Computed values

Calculations on LaMg₈Al₄ (001) (space group I4/mmm, #139) with r²SCAN yield an E_surf of 0.83 J/m^2.
With Boltzmann equation in the hybrid HSE06, we obtain for Eu₃Si₆O₉N₄ (space group P3, #143) a fractional contribution of the wave-like channel to κ_ph at T = 300 K (BTE, HSE06 force constants) of 19.98 % and a mean fractional phonon linewidth ⟨Γ/ω⟩ at T = 300 K from HSE06 of 2.9 %.
With AMSET without the carriers' screening of phonons (r²SCAN's bands fitted to HSE06's, with spin-orbit coupling), we obtain for Pb₂Sb₂Te₄S (space group P3̄m1, #164) (temperature: 600, bands: hse06, carriers: electrons, doping: 19) a S (AMSET, n_e = 10¹⁹ cm⁻³, T = 600 K) of -155 uV/K, an AMSET-calculated power factor (PF) at 600 K, maximised over electron concentration of 13.5 μW/(cm K²), an n-type PF_max at 600 K (AMSET, best axis) of 28.1 μW/(cm K²), a thermoelectric power factor (PF) anisotropy ratio, best/worst axis, with electron doping optimised for the best axis (AMSET, T = 600 K) of 1.6 and a zT_max (n-type, 600 K, assumed κ_lat) of 0.28.
With Boltzmann equation in the hybrid HSE06, we obtain for SrSc₂O₄ (space group Cmcm, #63) a proportion of κ_lat carried by interband phonon tunnelling at 300 K in HSE06 of 5.42 %, a κ_L,max/κ_L,min at 300 K (HSE06, BTE) of 1.61, a smallest eigenvalue of κ_lat (HSE06, phonon BTE, T = 300 K) of 6.65 W/m·K, a mean fractional phonon linewidth ⟨Γ/ω⟩ at T = 300 K from HSE06 of 2.1 % and an orientationally averaged κ_ph at T = 300 K from the BTE with HSE06 force constants of 8.29 W/m·K.